DFT results

An In atom (bonded to 5 O at 2.06 to 2.30 Å) in indium zinc oxide (amorphous, 1 In per 2 Zn) (defect-free, quenched sample 4) was studied in r2SCAN (remark: such values missed their lab check, which had only other elements; a learned potential made the glass), where its C_Q(¹¹⁵In) equals 178 MHz and its EFG asymmetry parameter η equals 0.30.

An ordered monolayer of the alcohol C10H5F17O (R-OH → RO* + H*, R = 1H,1H,2H,2H-perfluorodecyl, H* on a surface anion) on bare tetragonal SrTiO3(001), TiO2-ended (1.65 molecules per nm², 1 per cell) was studied in rev-vdW-DF2, where its number of gauche defects in the tails equals 0 per cell, its mean count of surface attachment bonds equals 2 per molecule, its length of the bond between the molecule's oxygen atom and the surface titanium atom equals 1.83 Å and its length of the bond between the molecule's fluorine atom and the surface titanium atom equals 2.47 Å.

Within r2SCAN on r2SCAN+rVV10 geometries, a surface Ru atom (bonded to 9 Ru, and to F of the adsorbate; 1.2 Å below the adsorbate-free surface's top heavy atom) beside intact adsorbed CH2F2 on (2×2)-O_hcp/Ru(0001) at θ_O = 0.25 (coverage 0.99 per nm²) is found to have a ground-state Bader charge of Ru of 0.10 e and a Bader charge on Ru in the core-hole state, including the charge of the hole of -0.18 e.

An ordered monolayer of the sulfonic acid C10H5F17O3S (R-SO3H → RSO3* + ½ H2, R = 1H,1H,2H,2H-perfluorodecyl) on bare RuAl(110) (2.66 molecules per nm², 1 per cell) was studied in rev-vdW-DF2 (remark: r2SCAN+rVV10's magnetism here may be an artefact), where its number of gauche defects in the tails equals 0 per cell, its mean count of surface attachment bonds equals 3 per molecule, its length of the bond between the molecule's oxygen atom and the surface aluminum atom equals 2.01 Å and its bond length ⟨r(O_mol–Ru_surf)⟩ equals 2.30 Å.

Rh on the In site in bixbyite In2O3 (on the In site with 6 O neighbours at a mean 2.18 Å, net spin 2 μB at charge +2 and 1 μB at charge +1) was studied in r2SCAN (remark: such energies were too low in their lab check), where its classical (Franck-Condon) emission energy for radiative electron capture at charge +2 equals 0.96 eV.

F on the O site in alpha-Al2O3 (space group No. 167) (net spin 0 μB at charge +1 and 1 μB at charge 0) was studied in DD-r2SCAN + one-dimensional multiphonon theory with HSE06 coupling (remark: one charge is never the lowest (negative U); from an extrapolated curve; other routes probably dominate; such values missed their lab check badly, and real capture can be far faster), where its direct NMP electron capture cross section, 300 K, charge state +1 equals 1.4e-15 cm².

Within PBEsol, the band of the symmetric Si-O stretch of O bonded to two Si (mixed with the skeletal bend at Si bonded to C, Cl and two O; the higher in wavenumber of 2 such; 3 modes per cell) at the reacting site after the step O-H* + O-Si(nPr)Cl2* → (O)2Si(nPr)Cl* + HCl (earlier: Si(nPr)Cl3 binds at O-H and loses Cl as HCl) on OH-terminated amorphous SiO2 (4.1 OH nm⁻²) (1.5 nm² cell) (remark: one small patch, and a learned potential made the glass; the product may have lower forms) is found to have an average length of the bonds undergoing the stretching vibration of 1.651 Å.

Interstitial Ag in Mg3CdTe4 (space group P-43m) (an ordered alloy) was studied in DD-RSH-CAM (remark: a lower state may be missing; the guest may have taken a host atom's site; spin-orbit coupling matters here, and is left out; less sure for a partly filled d or f shell; this method missed its lab check), where its (−/+) defect level above the top of the valence band equals 2.88 eV and its (−/+) defect level below the bottom of the conduction band equals 0.47 eV.

A pair made of Ti on the Hf site and La on the Hf site in ZrHfO4 (space group No. 7) (polar orthorhombic phase, Hf and Zr in alternate (001) planes, charge 0, spin 1/2, about C1 symmetry, nucleus: Hf with 7 O at 2.09 to 2.19 Å, 2.13 Å from the atom with the most spin) was studied in HSE06 (remark: hardly checked against measurements for such a metal; a lower, rearranged state exists; the isotropic part lacks core polarization), where its A_iso(¹⁷⁷Hf) equals -17.3 MHz and its ¹⁷⁷Hf dipolar HFC A_dip (A∥ = A_iso + 2A_dip) equals -0.53 MHz.

Within rev-vdW-DF2, HCOOH adsorbed on Mo(321) precovered with 1.2 C6H6 per nm² (1.67 nm² cell) is found to have a net atoms-in-molecules (AIM) charge of the adsorbate of -0.84 e, a work-function difference between the surface with and without the adsorbate of 0.07 eV and a highest adsorbate normal-mode frequency (harmonic approximation) of 3352 cm⁻¹.

Within B3LYP-D4/C-PCM, hydrolysis of the In–O bond in the In2O3 cluster model In(OH)F(H2O)-OIn(OH)2(H2O) by H2O in aqueous solution (3 further explicit waters, in pure water, hydrolysis) (remark: this method missed its lab check; the metal has fewer neighbors than in many solids, so may react far more easily than its film; the metal may hold too few waters; ωB97M-V's barriers on metals are below measured ones; forms with a further bridge, which can be much lower, were left out) is found to have a rise in G at 25 °C evaluated between the same two points as the ωB97M-V barrier of 32.2 kJ/mol.

Within r2SCAN, a Zn atom (bonded to 4 O; 2.54 Å from the defect) at interstitial H (charge +1; as a hydroxyl; nearest metals Ga at 2.5 Å, Zn at 2.5 Å, Zn at 2.8 Å, Ga at 3.0 Å and Zn at 3.3 Å) in gallium zinc oxide (amorphous, 1 Ga per 2 Zn) (remark: not checked against measurements; a learned potential made the glass; includes a lasting rearrangement of the glass; without the cell's charged background, about 0.2 eV higher per unit of positive charge; with the core hole its sign may differ) is found to have an initial-state Zn 1s core-level shift (CLS) from the mean Zn binding energy in the defect-free film of -0.05 eV and a Zn 1s binding energy shift in the initial-state approximation, relative to the same atom without the defect of -0.18 eV.

Within RPBE//rev-vdW-DF2, the reaction Ni(iPr-amd)2* + H* → Ni(iPr-amd)* + HiPr-amd* on Si-terminated NiSi2(111) (HiPr-amd: N,N'-diisopropylacetamidine, iPr-amd: N,N'-diisopropylacetamidinate) (remark: the path may rise further; only an estimate, as no saddle converged) is found to have a reaction barrier referenced to the separately adsorbed reactants of 1.82 eV.

A Zr atom (bonded to 7 O at 2.01 to 2.60 Å; 3.0 Å from the defect's centre; 0.8 Å into the amorphous ZrO2 from the interface) at an O vacancy (charge 0; 2.8 Å into the amorphous ZrO2 from the interface) in a stack of amorphous ZrO2 on amorphous SiO2 was studied in HSE06 ΔSCF (remark: atoms' shifts narrowly missed their lab check; one small model of the interface; includes a wider rearrangement of the stack; atoms move off their sites), where its Zr 3d core-level shift with respect to the mean binding energy in the interior of a-ZrO2 without the defect equals -2.06 eV.

zinc blende AlN co-doped with 8.33% In and 8.33% La on the cation sites (stress-free, one quasi-random Al40In4La4N48 cell) was studied in HSE06 on r2SCAN+rVV10 geometries (remark: this method missed its lab check), where its calculated energy band gap (counting any defect levels) equals 3.52 eV.

An In antisite on the P site in ZB InP (net spin 1 μB at charge -1 and 0 μB at charge -2) was studied in r2SCAN (remark: one charge would lose its carrier to a band; such barriers missed their lab check, and real ones can be far lower), where its height of the crossing point above the initial-state minimum in the configuration coordinate diagram, electron capture at q = -1 equals 0.08 eV, its Marcus barrier for electron capture in charge state -1 equals 0.08 eV and its Marcus barrier for valence-band hole capture by the -2 charge state equals 0.89 eV.

Within HSE06, a pair made of the Co interstitial and substitutional Ga in diamond cubic Si (space group No. 227) (charge 0, spin 1, about C3v symmetry, nucleus: Si with 4 Si at 2.35 to 2.36 Å, 4.55 Å from the atom with the most spin, mean of 3 alike) (remark: the isotropic part lacks core polarization) is found to have an isotropic part of the ²⁹Si hyperfine tensor of -3.96 MHz and an axial spin-dipolar term b of the ²⁹Si A-tensor (A∥ = a_iso + 2b) of -0.48 MHz.

An O atom (bonded to 2 In and 1 Zn; 3.16 Å from the defect) at an O vacancy holding two H (charge 0; as two H on metals; the missing O was bonded to 3 In and 1 Ga; nearest metals Ga at 1.9 Å, In at 2.3 Å, In at 2.4 Å, In at 2.8 Å and Zn at 3.3 Å) in a-InGaZnO4 at a low density of 5.53 g/cm³ was studied in r2SCAN (remark: not checked against measurements; a learned potential made the glass; includes a lasting rearrangement of the glass; with the core hole its sign may differ), where its initial-state O 1s core-level shift (CLS) from the mean O binding energy in the defect-free film equals -0.17 eV and its O 1s binding energy shift in the initial-state approximation, relative to the same atom without the defect equals -0.17 eV.

V_N near the Al2SiO5/GaN(0001) interface (6.2 Å into the GaN from interface 2, the N face, (000-1), of GaN against Al2SiO5, at a site bonded to 4 Ga) was studied in HSE06 (remark: one site in one model; a metastable level; this method missed its lab check), where its E(+3/+2) − E_V, with E_V of GaN equals 0.49 eV, its (+3/+2) charge transition level below the CBM of GaN equals 2.72 eV, its trap energy E_T − E_V for the +3/+2 transition, with respect to the a-Al2SiO5 valence band equals 1.44 eV, its CTL (+3/+2) depth below the a-Al2SiO5 CBM equals 4.27 eV, its E(+2/+1) − E_V, with E_V of GaN equals 0.35 eV and its (+2/+1) charge transition level below the CBM of GaN equals 2.86 eV.

Within r2SCAN, a Ga atom (bonded to 5 O; 3.09 Å from the defect) at an O vacancy (charge 0; the missing O was bonded to 3 Ga; nearest metals Ga at 1.2 Å, Ga at 1.7 Å, Ga at 2.6 Å, Ga at 3.1 Å and Ga at 3.1 Å) in gallium zinc oxide (amorphous, 5 Ga per 1 Zn) (remark: not checked against measurements; a learned potential made the glass; includes a lasting rearrangement of the glass; with the core hole its sign may differ) is found to have an initial-state Ga 1s core-level shift (CLS) from the mean Ga binding energy in the defect-free film of 0.09 eV and a Ga 1s binding energy shift in the initial-state approximation, relative to the same atom without the defect of 0.09 eV.

oxygen interstitial near the heterointerface of an amorphous SiO2 film on amorphous InGaZnO4 (1.8 Å into the amorphous InGaZnO4 from interface 1, bonded to 1 In + 1 Si + 1 Zn at charge +2, bonded to 1 In + 1 Si + 1 Zn at charge -2) was studied in HSE06 (remark: one site in one model; includes a wider rearrangement of the stack; the defect moves or rebonds away from this site; not converged with the cell's size; its depth differs with its charge; this method missed its lab check; includes rebonding), where its mass-weighted atomic displacement on charge capture or emission, ΔQ (0/-2) equals 18.0 amu^½ Å.

F on O's site in cubic Sc2O3 (space group Ia-3) (net spin 0 μB at charge +1 and 1 μB at charge 0) was studied in HSE06, where its mass-weighted structural difference ΔQ = (Σ m_i ΔR_i²)^½ between charge states +1 and 0 equals 2.19 amu^½ Å and its ΔR_max between charge states +1 and 0 equals 0.19 Å.

Within r2SCAN on r2SCAN+rVV10 geometries, reacted H2S (split into SH (on Si) and H (on C)) on clean hexagonal 4H-SiC(11-20) (coverage 0.93 per nm²) (remark: other products may be lower) is found to have an adsorbate-induced vacuum level shift relative to the adsorbate-free surface of 0.04 eV.

Reacted MoO2Cl2 (split into ClMoO2 (on O and Ti) and Cl (on Ti)) on bare rutile TiO2(110) (coverage 0.87 per nm²) was studied in r2SCAN on r2SCAN+rVV10 geometries (remark: other products may be lower), where its adsorbate-induced vacuum level shift relative to the adsorbate-free surface equals 0.06 eV.

Within PBEsol on HSE06 geometries, a pair made of Sb on the Sn site and N on the O site in rutile SnO2 (charge +1, spin 1/2, about Cs symmetry, nucleus: Sn with 6 O at 2.05 to 2.09 Å, 4.71 Å from the atom with the most spin) is found to have a Voronoi spin population of the atom of -0.001 electrons.

Within r2SCAN + harmonic transition-state theory, an extra O atom in amorphous Cu50Ta50 (mean over cells, no tunneling) (remark: not checked against measurements; the glass itself settled at a site, which makes this unsure; a most stable site has a host atom moved to another place, and a lower one may have been missed; for H in metallic glasses such barriers are mostly above the measured ones; a learned potential made the glass; may be off by several orders of magnitude) is found to have a decadic logarithm of the 25 °C diffusion constant in m²/s of -38.9, a decadic logarithm of the 100 °C diffusion constant in m²/s of -32.4 and a decadic logarithm of the 400 °C diffusion constant in m²/s of -20.9.

Within optB88-vdW on rev-vdW-DF2 geometries, an ordered monolayer of the phosphonic acid C8H19O3P (R-PO(OH)2 → RPO3* + H2, R = octyl) on clean Ag(111) (3.97 molecules per nm², 2 per cell) (remark: not checked against measurements; noisy by about 0.05 eV) is found to have a substrate work function before coating of 4.81 eV.

layered hexagonal (held flat) AlN with Mg on 16.7% of the cation sites and Zr on 16.7% of the cation sites (clamped to the wurtzite phase's (0001) plane at +2% biaxial strain, one quasi-random Al32Mg8Zr8N48 cell) was studied in LDA (remark: not checked against measurements), where its ΔE vs. wurtzite film equals 103.4 meV per formula unit.

Within PBEsol on HSE06 geometries, Fe on Ga's site next to Zn on Ga's site in wurtzite GaN (space group P63mc) (charge -1, spin 5/2, about Cs symmetry, nucleus: N with 2 Ga at 1.91 Å, 1 Fe at 1.92 Å and 1 Zn at 2.03 Å, 1.92 Å from the atom with the most spin) is found to have an isotropic part of the nitrogen-14 hyperfine tensor of 4.67 MHz, a nitrogen-14 anisotropic hyperfine parameter (A∥ − a)/2 of 0.81 MHz and a Voronoi spin population of the atom of 0.250 electrons.

Within r2SCAN+rVV10, an antipolar o-ZrO2 (010) film (Pbca, freestanding, 6 cation layers thick) (indexed on a 10.1 × 5.3 × 5.1 Å cell, with 2 HF taken up on each face per 51 Å² cell) (remark: not checked against measurements) is found to have a specific surface energy (mean of both faces, relative to the crystal and free HF at 0 K) of 0.26 J/m², a formation energy relative to monoclinic P21/c bulk and gas-phase HF at 0 K of 89.3 meV per cation and a bulk energy of the parent phase with respect to monoclinic P21/c bulk of 21.0 meV per cation.

Within HSE06, Mg on Hf's site next to Zr on Hf's site in monoclinic HfO2 (space group P21/c) (charge -1, spin 1/2, about C1 symmetry, nucleus: O with 1 Zr at 1.97 Å, 1 Mg at 2.02 Å and 1 Hf at 2.07 Å, 2.77 Å from the atom with the most spin) (remark: this charge is never the stable one) is found to have a ¹⁷O principal hyperfine coupling constant (smallest in magnitude) of -1.16 MHz, an oxygen-17 hyperfine interaction tensor eigenvalue with the middle absolute value of -1.21 MHz, a principal component of A(¹⁷O) with the largest absolute value of -12.4 MHz and a core-polarization contribution to the ¹⁷O isotropic hyperfine coupling constant of 2.87 MHz.

Within r2SCAN, an O atom (bonded to 2 Ga and 1 Zn; 3.51 Å from the defect) at an O vacancy (charge 0; the missing O was bonded to 3 Ga; nearest metals Ga at 1.6 Å, Ga at 1.7 Å, Zn at 3.4 Å, Zn at 3.4 Å and Ga at 3.5 Å) in amorphous Ga-Zn oxide (Ga:Zn = 2:1) (remark: not checked against measurements; a learned potential made the glass; includes a lasting rearrangement of the glass; with the core hole its sign may differ) is found to have an initial-state O 1s core-level shift (CLS) from the mean O binding energy in the defect-free film of 0.50 eV and an O 1s binding energy shift in the initial-state approximation, relative to the same atom without the defect of 0.25 eV.